DFT results

According to DFT (r2SCAN), an In atom (bonded to 6 O; 3.77 Å from the defect) at an O vacancy holding one H (charge -1; as H on metal; the missing O was bonded to 1 In, 1 Ga and 2 Zn; nearest metals Ga at 1.8 Å, Zn at 1.8 Å, In at 2.4 Å, Zn at 2.4 Å and Ga at 2.6 Å) in amorphous 3:2:1 indium-gallium-zinc oxide (remark: not checked against measurements; a learned potential made the glass; it may ionize in a larger cell; metals trap two of the electrons, and in HSE06 such forms are almost never as stable as charge +1; without the cell's charged background, about 0.2 eV higher per unit of positive charge; with the core hole its sign may differ) has an initial-state In 1s core-level shift (CLS) from the mean In binding energy in the defect-free film of 0.17 eV and a ΔEB(In 1s, initial state) with respect to the same site in the defect-free cell of -0.16 eV. At the DFT (r2SCAN) level, an In atom (bonded to 6 O; 3.85 Å from the defect) (the lower in shift of 2 such) at an O vacancy holding two H (charge 0; as two H on metals; the missing O was bonded to 3 In; nearest metals In at 1.9 Å, In at 2.1 Å, In at 2.3 Å, In at 3.1 Å and Ga at 3.4 Å) in amorphous 2:1:1 indium-gallium-zinc oxide (remark: not checked against measurements; a learned potential made the glass; with the core hole its sign may differ) shows an initial-state In 1s core-level shift (CLS) from the mean In binding energy in the defect-free film of -0.39 eV and a ΔEB(In 1s, initial state) with respect to the same site in the defect-free cell of -0.02 eV. According to DFT (r2SCAN), an In atom (bonded to 5 O and 1 H; to 6 O without the defect; 2.14 Å from the defect) at an O vacancy holding one H (charge +1; as H on metal; the missing O was bonded to 3 In and 1 Ga; nearest metals Ga at 1.8 Å, In at 2.2 Å, In at 2.5 Å, In at 2.8 Å and In at 3.6 Å) in amorphous 10:1:1 indium-gallium-zinc oxide (remark: not checked against measurements; a learned potential made the glass; the structure isn't a minimum in HSE06; without the cell's charged background, about 0.2 eV higher per unit of positive charge; with the core hole its sign may differ) has an initial-state In 1s core-level shift (CLS) from the mean In binding energy in the defect-free film of 0.09 eV and a ΔEB(In 1s, initial state) with respect to the same site in the defect-free cell of 0.31 eV. According to DFT (r2SCAN), an In atom (bonded to 6 O; to 7 O without the defect; 2.45 Å from the defect) at an O vacancy (charge +2; the missing O was bonded to 2 In and 2 Zn; nearest metals Zn at 2.4 Å, In at 2.5 Å, Zn at 2.7 Å, In at 2.8 Å and Zn at 2.9 Å) in amorphous In-Zn oxide (In:Zn = 1:1) (remark: not checked against measurements; a learned potential made the glass; without the cell's charged background, about 0.2 eV higher per unit of positive charge; with the core hole its sign may differ) has an initial-state In 1s core-level shift (CLS) from the mean In binding energy in the defect-free film of 0.40 eV and a ΔEB(In 1s, initial state) with respect to the same site in the defect-free cell of 0.36 eV. At the DFT (r2SCAN) level, an In atom (bonded to 6 O; to 5 O without the defect; 3.44 Å from the defect) at an O vacancy holding two H (charge 0; as two H on metals; the missing O was bonded to 3 In; nearest metals In at 2.2 Å, In at 2.3 Å, In at 2.4 Å, In at 3.2 Å and In at 3.2 Å) in In2O3 (amorphous) (remark: not checked against measurements; a learned potential made the glass; with the core hole its sign may differ) shows an initial-state In 1s core-level shift (CLS) from the mean In binding energy in the defect-free film of -0.35 eV and a ΔEB(In 1s, initial state) with respect to the same site in the defect-free cell of -0.10 eV. According to DFT (r2SCAN), an In atom (bonded to 6 O; 3.99 Å from the defect) at an O vacancy holding one H (charge +1; as H on metal; the missing O was bonded to 3 In and 1 Zn; nearest metals In at 2.0 Å, In at 2.3 Å, Zn at 2.6 Å, In at 2.7 Å and In at 3.6 Å) in amorphous InZnO_x (In/Zn = 1/3) (remark: not checked against measurements; a learned potential made the glass; without the cell's charged background, about 0.2 eV higher per unit of positive charge; with the core hole its sign may differ) has an initial-state In 1s core-level shift (CLS) from the mean In binding energy in the defect-free film of -0.46 eV and a ΔEB(In 1s, initial state) with respect to the same site in the defect-free cell of 0.11 eV. At the DFT (r2SCAN) level, an In atom (bonded to 6 O; 3.26 Å from the defect) at an O vacancy holding two H (charge 0; as two H on metals; the missing O was bonded to 4 In; nearest metals In at 2.2 Å, In at 2.3 Å, In at 2.4 Å, In at 2.8 Å and Zn at 3.0 Å) in amorphous In-Ga-Zn oxide (In:Ga:Zn = 2:1:3) (remark: not checked against measurements; a learned potential made the glass; with the core hole its sign may differ) shows an initial-state In 1s core-level shift (CLS) from the mean In binding energy in the defect-free film of 0.05 eV and a ΔEB(In 1s, initial state) with respect to the same site in the defect-free cell of 0.30 eV. At the DFT (r2SCAN) level, an In atom (bonded to 5 O; to 6 O without the defect; 2.67 Å from the defect) at an O vacancy (charge +2; the missing O was bonded to 2 In, 1 Ga and 1 Zn; nearest metals In at 2.1 Å, Zn at 2.3 Å, Ga at 2.5 Å, In at 2.7 Å and In at 3.4 Å) in amorphous 4:2:3 indium-gallium-zinc oxide (remark: not checked against measurements; a learned potential made the glass; without the cell's charged background, about 0.2 eV higher per unit of positive charge; with the core hole its sign may differ) shows an initial-state In 1s core-level shift (CLS) from the mean In binding energy in the defect-free film of -0.01 eV and a ΔEB(In 1s, initial state) with respect to the same site in the defect-free cell of 0.06 eV. According to DFT (r2SCAN), an In atom (bonded to 5 O; 3.43 Å from the defect) at an O vacancy holding one H (charge +1; as H on metal; the missing O was bonded to 4 In; nearest metals In at 2.0 Å, In at 2.4 Å, In at 2.4 Å, In at 2.9 Å and In at 3.4 Å) in amorphous In-Zn oxide (In:Zn = 5:1) (remark: not checked against measurements; a learned potential made the glass; without the cell's charged background, about 0.2 eV higher per unit of positive charge; with the core hole its sign may differ) has an initial-state In 1s core-level shift (CLS) from the mean In binding energy in the defect-free film of 0.11 eV and a ΔEB(In 1s, initial state) with respect to the same site in the defect-free cell of 0.15 eV. At the DFT (r2SCAN) level, an In atom (neighbours O at 2.06, 2.13, 2.16 and 2.20 Å; H at 1.85 Å; nearest metal Zn at 3.10 Å; 1.85 Å from the defect) at an O vacancy holding one H (charge -1; as H on metal; the missing O was bonded to 4 In; nearest metals In at 1.8 Å, In at 1.9 Å, In at 2.1 Å, In at 2.8 Å and Ga at 3.7 Å) in amorphous 5:1:3 indium-gallium-zinc oxide (remark: not checked against measurements; a learned potential made the glass; it may ionize in a larger cell; metals trap two of the electrons, and in HSE06 such forms are almost never as stable as charge +1; without the cell's charged background, about 0.2 eV higher per unit of positive charge; with the core hole its sign may differ) shows an initial-state In 1s core-level shift (CLS) from the mean In binding energy in the defect-free film of 0.16 eV and a ΔEB(In 1s, initial state) with respect to the same site in the defect-free cell of -0.17 eV. According to DFT (r2SCAN), an In atom (bonded to 6 O; 3.86 Å from the defect) at an O vacancy holding one H (charge +1; as H on metal; the missing O was bonded to 1 In and 2 Ga; nearest metals Ga at 1.9 Å, Ga at 2.5 Å, In at 2.6 Å, In at 2.9 Å and Ga at 3.6 Å) in amorphous InGaO_x (In/Ga = 2/1) (remark: not checked against measurements; a learned potential made the glass; without the cell's charged background, about 0.2 eV higher per unit of positive charge; with the core hole its sign may differ) has an initial-state In 1s core-level shift (CLS) from the mean In binding energy in the defect-free film of 0.29 eV and a ΔEB(In 1s, initial state) with respect to the same site in the defect-free cell of 0.04 eV. According to DFT (r2SCAN), an In atom (bonded to 5 O; to 6 O without the defect; 2.59 Å from the defect) at an O vacancy (charge 0; the missing O was bonded to 4 In; nearest metals In at 1.7 Å, In at 2.3 Å, In at 2.6 Å, In at 2.7 Å and Ga at 2.9 Å) in amorphous InGaO_x (In/Ga = 3/1) (remark: not checked against measurements; a learned potential made the glass; it may ionize in a larger cell; with the core hole its sign may differ) has an initial-state In 1s core-level shift (CLS) from the mean In binding energy in the defect-free film of 0.09 eV and a ΔEB(In 1s, initial state) with respect to the same site in the defect-free cell of 0.43 eV. At the DFT (r2SCAN) level, an In atom (bonded to 6 O; 2.64 Å from the defect) at interstitial H (charge +1; as a hydroxyl; nearest metals Ga at 2.5 Å, In at 2.6 Å, Ga at 2.7 Å, In at 2.9 Å and Ga at 2.9 Å) in amorphous 2:3:1 indium-gallium-zinc oxide (remark: not checked against measurements; a learned potential made the glass; without the cell's charged background, about 0.2 eV higher per unit of positive charge; with the core hole its sign may differ) shows an initial-state In 1s core-level shift (CLS) from the mean In binding energy in the defect-free film of 0.36 eV and a ΔEB(In 1s, initial state) with respect to the same site in the defect-free cell of -0.11 eV. At the DFT (r2SCAN) level, an In atom (bonded to 5 O; 3.90 Å from the defect) at interstitial H (charge -1; as H on metal; nearest metals Zn at 1.6 Å, In at 1.9 Å, In at 3.0 Å, In at 3.4 Å and In at 3.5 Å) in amorphous In-Ga-Zn oxide (In:Ga:Zn = 3:1:1) (remark: not checked against measurements; a learned potential made the glass; usually not the lowest form at this charge; without the cell's charged background, about 0.2 eV higher per unit of positive charge; with the core hole its sign may differ) shows an initial-state In 1s core-level shift (CLS) from the mean In binding energy in the defect-free film of -0.30 eV and a ΔEB(In 1s, initial state) with respect to the same site in the defect-free cell of -0.32 eV. According to DFT (r2SCAN), an In atom (bonded to 5 O; 3.84 Å from the defect) at an O vacancy holding one H (charge +1; as H on metal; the missing O was bonded to 4 Zn; nearest metals Zn at 1.9 Å, Zn at 1.9 Å, Zn at 1.9 Å, Zn at 2.2 Å and Ga at 3.4 Å) in amorphous In-Ga-Zn oxide (In:Ga:Zn = 5:1:6) (remark: not checked against measurements; a learned potential made the glass; without the cell's charged background, about 0.2 eV higher per unit of positive charge; with the core hole its sign may differ) has an initial-state In 1s core-level shift (CLS) from the mean In binding energy in the defect-free film of 0.45 eV and a ΔEB(In 1s, initial state) with respect to the same site in the defect-free cell of 0.03 eV. At the DFT (r2SCAN) level, an In atom (bonded to 6 O; 2.25 Å from the defect) at an O vacancy with two H 4.1 and 4.2 Å away (charge 0; as two H on metals; the missing O was bonded to 4 In; the metals nearest to the vacant site are In at 2.3 Å, In at 2.6 Å, In at 2.6 Å, In at 2.8 Å and Zn at 3.0 Å) in amorphous InZnO_x (In/Zn = 1/2) (remark: not checked against measurements; a learned potential made the glass; with the core hole its sign may differ) shows an initial-state In 1s core-level shift (CLS) from the mean In binding energy in the defect-free film of -0.22 eV and a ΔEB(In 1s, initial state) with respect to the same site in the defect-free cell of -0.48 eV. According to DFT (r2SCAN), an In atom (neighbours O at 2.05, 2.08, 2.16, 2.22 and 2.22 Å; nearest metal Zn at 2.97 Å; 2.37 Å from the defect) at an O vacancy (charge +2; the missing O was bonded to 1 In and 3 Zn; nearest metals Zn at 2.2 Å, Zn at 2.2 Å, Zn at 2.3 Å, In at 2.4 Å and Zn at 3.0 Å) in amorphous 1:3:6 indium-gallium-zinc oxide (remark: not checked against measurements; a learned potential made the glass; includes a lasting rearrangement of the glass; without the cell's charged background, about 0.2 eV higher per unit of positive charge; with the core hole its sign may differ) has an initial-state In 1s core-level shift (CLS) from the mean In binding energy in the defect-free film of 0.22 eV and a ΔEB(In 1s, initial state) with respect to the same site in the defect-free cell of 0.66 eV. According to DFT (r2SCAN), an In atom (bonded to 5 O; to 6 O without the defect; 3.94 Å from the defect) at an O vacancy (charge +2; the missing O was bonded to 3 In and 1 Zn; nearest metals In at 2.3 Å, Zn at 2.4 Å, In at 2.7 Å, In at 2.8 Å and In at 3.0 Å) in amorphous InZnO_x (In/Zn = 2/1) (remark: not checked against measurements; a learned potential made the glass; includes a lasting rearrangement of the glass; without the cell's charged background, about 0.2 eV higher per unit of positive charge; with the core hole its sign may differ) has an initial-state In 1s core-level shift (CLS) from the mean In binding energy in the defect-free film of -0.28 eV and a ΔEB(In 1s, initial state) with respect to the same site in the defect-free cell of 0.14 eV. At the DFT (r2SCAN) level, an In atom (neighbours O at 2.03, 2.14, 2.16, 2.16, 2.20 and 2.34 Å; nearest metal Ga at 2.99 Å; 3.33 Å from the defect) at interstitial H (charge +1; as a hydroxyl; nearest metals Ga at 2.6 Å, Ga at 2.6 Å, Ga at 2.7 Å, Ga at 3.1 Å and In at 3.3 Å) in amorphous InGaO_x (In/Ga = 1/2) (remark: not checked against measurements; a learned potential made the glass; includes a lasting rearrangement of the glass; without the cell's charged background, about 0.2 eV higher per unit of positive charge; with the core hole its sign may differ) shows an initial-state In 1s core-level shift (CLS) from the mean In binding energy in the defect-free film of -0.27 eV and a ΔEB(In 1s, initial state) with respect to the same site in the defect-free cell of 0.31 eV. According to DFT (r2SCAN), an In atom (bonded to 4 O; to 5 O without the defect; 2.42 Å from the defect) at an O vacancy (charge +2; the missing O was bonded to 2 In and 2 Zn; nearest metals In at 2.4 Å, In at 2.5 Å, Zn at 2.6 Å, Zn at 2.6 Å and Zn at 3.4 Å) in amorphous InZnO_x (In/Zn = 1/5) (remark: not checked against measurements; a learned potential made the glass; without the cell's charged background, about 0.2 eV higher per unit of positive charge; with the core hole its sign may differ) has an initial-state In 1s core-level shift (CLS) from the mean In binding energy in the defect-free film of 0.50 eV and a ΔEB(In 1s, initial state) with respect to the same site in the defect-free cell of 0.30 eV. According to DFT (r2SCAN), an In atom (bonded to 6 O; 2.83 Å from the defect) at interstitial H (charge +1; as a hydroxyl; nearest metals Ga at 2.3 Å, Zn at 2.4 Å, Zn at 2.4 Å, Ga at 2.7 Å and Zn at 2.7 Å) in amorphous 1:3:2 indium-gallium-zinc oxide (remark: not checked against measurements; a learned potential made the glass; without the cell's charged background, about 0.2 eV higher per unit of positive charge; with the core hole its sign may differ) has an initial-state In 1s core-level shift (CLS) from the mean In binding energy in the defect-free film of -0.38 eV and a ΔEB(In 1s, initial state) with respect to the same site in the defect-free cell of 0.03 eV. According to DFT (r2SCAN), an In atom (neighbours O at 2.08, 2.11, 2.16, 2.25 and 2.26 Å; nearest metal Ga at 3.14 Å) in amorphous InGaO_x (In/Ga = 1/5) (quenched sample no. 3, free of defects) (remark: not checked against measurements; a learned potential made the glass) has an initial-state In 1s core-level shift (CLS) from the mean In binding energy in the defect-free film of 0.24 eV. According to DFT (r2SCAN), an In atom (bonded to 5 O and 1 H; to 6 O without the defect; 2.37 Å from the defect) at an O vacancy holding two H (charge +2; as one H on metal and a hydroxyl; the missing O was bonded to 2 In and 2 Zn; nearest metals Zn at 1.9 Å, In at 2.2 Å, In at 2.5 Å, Zn at 2.6 Å and Ga at 3.3 Å) in amorphous In-Ga-Zn oxide (In:Ga:Zn = 1:1:2) (remark: not checked against measurements; a learned potential made the glass; without the cell's charged background, about 0.2 eV higher per unit of positive charge; with the core hole its sign may differ) has an initial-state In 1s core-level shift (CLS) from the mean In binding energy in the defect-free film of 0.44 eV and a ΔEB(In 1s, initial state) with respect to the same site in the defect-free cell of 0.34 eV. According to DFT (r2SCAN), an In atom (bonded to 6 O; 3.61 Å from the defect) at an O vacancy holding one H (charge -1; as H on metal; the missing O was bonded to 2 Ga and 1 Zn; nearest metals Ga at 1.4 Å, Zn at 1.9 Å, Ga at 2.3 Å, Ga at 3.0 Å and Zn at 3.4 Å) in amorphous InGaZnO4 (remark: not checked against measurements; a learned potential made the glass; it may ionize in a larger cell; metals trap two of the electrons, and in HSE06 such forms are almost never as stable as charge +1; without the cell's charged background, about 0.2 eV higher per unit of positive charge; with the core hole its sign may differ) has an initial-state In 1s core-level shift (CLS) from the mean In binding energy in the defect-free film of -0.34 eV and a ΔEB(In 1s, initial state) with respect to the same site in the defect-free cell of -0.16 eV. At the DFT (r2SCAN) level, an In atom (bonded to 6 O; 3.81 Å from the defect) at interstitial H (charge +1; as a hydroxyl; nearest metals In at 2.6 Å, In at 2.7 Å, In at 2.7 Å, In at 3.0 Å and In at 3.1 Å) in amorphous 4:1:1 indium-gallium-zinc oxide (remark: not checked against measurements; a learned potential made the glass; without the cell's charged background, about 0.2 eV higher per unit of positive charge; with the core hole its sign may differ) shows an initial-state In 1s core-level shift (CLS) from the mean In binding energy in the defect-free film of -0.16 eV and a ΔEB(In 1s, initial state) with respect to the same site in the defect-free cell of 0.15 eV. At the DFT (r2SCAN) level, an In atom (bonded to 5 O; 3.73 Å from the defect) at an O vacancy holding one H (charge -1; as H on metal; the missing O was bonded to 2 In and 1 Ga; nearest metals Ga at 1.5 Å, In at 1.8 Å, In at 2.3 Å, Ga at 3.0 Å and Ga at 3.3 Å) in amorphous InGaO_x (In/Ga = 1/1) (remark: not checked against measurements; a learned potential made the glass; it may ionize in a larger cell; metals trap two of the electrons, and in HSE06 such forms are almost never as stable as charge +1; without the cell's charged background, about 0.2 eV higher per unit of positive charge; with the core hole its sign may differ) shows an initial-state In 1s core-level shift (CLS) from the mean In binding energy in the defect-free film of 0.14 eV and a ΔEB(In 1s, initial state) with respect to the same site in the defect-free cell of 0.05 eV. According to DFT (r2SCAN), an In atom (bonded to 5 O; to 6 O without the defect; 2.45 Å from the defect) at an O vacancy holding one H (charge -1; as H on metal; the missing O was bonded to 1 In and 3 Zn; nearest metals Zn at 1.7 Å, Zn at 1.9 Å, Zn at 2.0 Å, In at 2.4 Å and Zn at 3.6 Å) in amorphous In-Ga-Zn oxide (In:Ga:Zn = 1:1:4) (remark: not checked against measurements; a learned potential made the glass; it may ionize in a larger cell; metals trap two of the electrons, and in HSE06 such forms are almost never as stable as charge +1; includes a lasting rearrangement of the glass; without the cell's charged background, about 0.2 eV higher per unit of positive charge; with the core hole its sign may differ) has an initial-state In 1s core-level shift (CLS) from the mean In binding energy in the defect-free film of -0.16 eV and a ΔEB(In 1s, initial state) with respect to the same site in the defect-free cell of 0.50 eV.